| Formula | Space group | Case | Method | Remark | Vacuum work function [eV] |
|---|---|---|---|---|---|
| CaRuGa<sub>2</sub> | R-3m, No. 166 | (11-20) slab, 10.5 Å thick film | WC | - | 3.93 |
| BaZnGa | Pnma, No. 62 | (010) slab, 7.3 Å thick film | PBEsol | - | 2.88 |
| LaNi<sub>2</sub>Zn<sub>5</sub> | - | (010) film, around 7 Å in thickness, indices relative to the ordered structure's axes, outermost Zn exchanged for Hg | LDA | - | 4.29 |
| Mg<sub>3</sub>IrAu<sub>2</sub> | P4/mmm, No. 123 | (110) slab, 6.6 Å thick film | r2SCAN | - | 4.20 |
| Zr2Ir | I4/mcm | (101) surface, 6.4 Å film | LDA | - | 4.07 |
| La<sub>2</sub>RhSe | R-3m, No. 166 | (11-20) slab, 4.1 Å thick film | r2SCAN | - | 2.85 |
| GaGeSb | R-3m | (10-11) surface, 14.5 Å film | PBEsol | - | 4.52 |
| Rh<sub>2</sub>Ni<sub>3</sub> | R-3m, No. 166 | (0001) slab, 10.3 Å thick film | r2SCAN | - | 4.67 |
| SrCaInN | Cmcm, No. 63 | (001) slab, 4.9 Å thick film | PBEsol | - | 2.61 |
| MgPtPd4 | Cmmm | (100) surface, 5.9 Å film | r2SCAN+SOC | - | 4.79 |
| Ca<sub>4</sub>Ag<sub>2</sub>InGa | R-3m, No. 166 | (11-20) slab, 13.0 Å thick film | PBEsol | - | 3.21 |
| Nb<sub>2</sub>Mo<sub>3</sub>Si<sub>10</sub> | Fmmm, No. 69 | (010) slab, 8.0 Å thick film | r2SCAN+SOC | - | 4.38 |
| IrCo<sub>2</sub>Ni<sub>2</sub>Al<sub>5</sub> | P4mm, No. 99 | (110) slab, 4.1 Å thick film | optB86b-vdW+SOC | doubtful | 4.89 |
| W<sub>3</sub>Mo<sub>3</sub>Al<sub>2</sub> | R32, No. 155 | (10-10) slab, 8.1 Å thick film | HSE06 | - | 4.37 |
| LuSn<sub>2</sub> | Cmcm, No. 63 | (001) slab, 6.4 Å thick film | r2SCAN+SOC | - | 4.06 |
| MgIrRhAl | F-43m, No. 216 | (110) slab, 10.7 Å thick film | vdW-DF2 | - | 4.74 |